Computed values

When Pd at an Hf site in a-Hf₄₁Si₁₁N₄₈ (unweighted average over sites) is calculated with PBEsol on r2SCAN geometries (remark: not checked against measurements; a learned potential made the glass; other atoms move most in some hops; some hops don't start from their lowest state; sites were chosen for an easy hop of the host's atom), the vacancy-mediated migration barrier into an adjacent Hf vacancy is 0.98 eV.